First-principles data

amorphous In-Ga-Zn-O (In:Ga:Zn = 3:1:2), O atom (bonded to 3 In and 1 Zn; to 2 In and 1 Zn without the defect; 3.70 Å from the defect) at an O vacancy holding one H (charge +1; as H on metal; the missing O was bonded to 3 In and 1 Zn; nearest metals Zn at 1.7 Å, In at 2.2 Å, In at 2.5 Å, In at 2.6 Å and In at 3.4 Å) | r2SCAN (remark: not checked against measurements; a learned potential made the glass; includes a lasting rearrangement of the glass; without the cell's charged background, about 0.2 eV higher per unit of positive charge; with the core hole its sign may differ) | initial-state O 1s core-level binding energy shift relative to the O average in the defect-free film 0.20 eV | initial-state ΔBE(O 1s) vs. the same atom without the defect 0.22 eV
the gas-phase reaction GeEt4 + NH3 → GeEt3(NH2) + C2H6 | r²SCAN-D4//PBE0-D3(BJ) (remark: not checked against measurements) | reaction enthalpy at 298 K -26.4 kJ/mol
corundum (aluminium oxide), Vac_Al–N_O center, charge -3, spin 1/2, about C1 symmetry, nucleus: Al with 1 N at 1.82 Å and 5 O at 1.89 to 2.01 Å, 1.82 Å from the atom with the most spin | r²SCAN on HSE06 geometries | e²qQ/h of ²⁷Al -10.4 MHz | spin density integrated over the atom's Voronoi cell 0.002 electrons
CuAl2 (I4/mcm), H migration by the interstitial mechanism | RPBE on rescaled r²SCAN geometries (remark: not checked against measurements; in at least one functional the barrier is too small to resolve) | classical energy barrier to three-dimensional migration (no ZPE) 0.53 eV | ZPE-corrected 3D migration barrier (ZPE from r2SCAN) 0.46 eV
Al(CH3CH(CH3)O)(CH3)2(ads) on gamma-TiAl(110) (Al-terminated) | rev-vdW-DF2 | shortest Al_ads–Al_surf distance 2.64 Å | nearest surface Ti distance from adsorbate Al 2.83 Å | nearest surface Al distance from adsorbate C 2.16 Å | nearest surface Al distance from adsorbate O 1.89 Å | maximum Al-C bond length within the adsorbate 2.28 Å | d(C–C) in the adsorbate 1.52 Å
surface-hydroxylated m-HfO2(-111) (2.3 OH_t and 2.3 OH_br per nm²), Cl atom (in Cl3Si; bonded to Si, and to Hf of the surface; one of 2 alike) of the adsorbed product of the step O-H* + SiCl4 → O-SiCl3* + HCl, coverage 0.76 per nm² | r²SCAN+rVV10 (remark: the product may have lower forms) | d(Cl–Si) 2.17 Å | bond length between adsorbate Cl and surface Hf 2.70 Å | z coordinate relative to the highest non-hydrogen atom of the slab without adsorbate 0.8 Å
surface reaction Mo(NH3)(PF3)(ads) → Mo(PF3)(ads) + NH3(ads) on Mo/N-terminated β-Mo2N(001) | r²SCAN+rVV10//rev-vdW-DF2 (remark: this method puts whole depositions too far uphill; the program warned about an electronic state) | reaction energy relative to isolated adsorbed species, without coadsorbate interactions 0.12 eV
the gas-phase ion-pair formation e⁻ + ReO(NMe2) → Re(NMe2)⁺ + O⁻ + e⁻ | ωB97M-V//ωB97X-D3(BJ) (remark: not checked against measurements; a ground state's spin is unsure) | thermochemical onset at 0 K 12.23 eV
OH(a) → H(a) + O(a) dissociation step on the Si-terminated (112) facet of tetragonal MoSi2 | harmonic transition-state theory on r²SCAN+rVV10//rev-vdW-DF2 (remark: the same calculation in rev-vdW-DF2 missed its lab check on barriers; the surface itself rearranges) | 200 °C forward rate constant, log10(k/s⁻¹) -3.5 | 300 °C forward rate constant, log10(k/s⁻¹) -0.7 | 400 °C forward rate constant, log10(k/s⁻¹) 1.2 | base-10 logarithm of the per-site reverse rate constant in s⁻¹ at 300 °C and unit coverages -1.1
ordered Sc0.125Al0.875N (Cm), Mo_Sc center, an ordered alloy | HSE06 | zero-phonon line for electron capture in charge state +2 3.44 eV | dFC (electron capture, initial charge state +2) 0.76 eV | avg. phonon energy (e⁻ capture at q = +2) 98 meV | S (Huang–Rhys, lower bound) for e⁻ capture at q = +2 7.8 | classical NMP barrier (e⁻ capture, initial charge state +2) 2.38 eV | PL peak position for radiative electron capture by the +2 charge state 2.68 eV
SiH2I2* ⟶ SiH2I* + I* at the Si-terminated (011) facet of PtSi (lattice constants b < a < c) | RPBE//rev-vdW-DF2 | transition-state level on the energy profile, with the gas-phase reactant as zero 0.42 eV
reaction Ni(CO)* → Ni* + CO* on Ni/Si-terminated NiSi(111) precovered with 13.0 Si per nm², 1.16 nm² cell | rev-vdW-DF2 (remark: this method missed its lab check on clean surfaces' barriers; only an estimate, as no saddle converged) | transition-state energy relative to the adsorbed reactant 1.54 eV | reverse barrier height, Eb,rev, from products at infinite separation on the surface 0.53 eV | transition-state energy relative to that on the clean surface, both referenced to the gas phase 0.87 eV
elemental silver, substitutional vanadium impurity | PBEsol (remark: this method missed its lab check) | principal value of the isotropic elastic dipole tensor, P (positive = expansive) -0.6 eV
a-SiO2 surface at a coverage of 4.1 F nm⁻², etch step (*O)SiF3 + CF4(g) → *OCF3 + SiF4(g) (CF4 breaking the last Si-O back bond; once the site has reacted with 1 HF), at the Si that starts bonded to F at 1.56, F at 1.57, F at 1.57 and O at 1.61 Å, whose 1.61 Å bond breaks, 1.45 nm² cell | r²SCAN+rVV10 (remark: one patch of a glass that a learned potential made; one site of one small amorphous model; the surface is metastable, as it has a lower form; charges from the smooth valence density) | q_Bader(reacting O) at the TS -1.58 e | q_Bader(reacting Si) at the TS 3.30 e | q_Bader(reacting C) at the TS 2.66 e | q_Bader(reacting F) at the TS -0.83 e
indium(III) antimonide, Al_In center | r²SCAN+rVV10 | Q_Bader(Al), q = 0 1.77 e
otherwise hydrogen-covered silicon (110) face, band of the Si-H stretch of SiH bonded to Ge and two Si (one mode per cell) at the reacting site before the step GeH3* → GeH* + H2(g) (at two bonded surface atoms (Ge-GeH3 and Ge-H)), 1.3 nm² cell | PBEsol (remark: not checked against measurements; rough, from few k-points) | IIR per cell (in-plane, x + y) 60 km/mol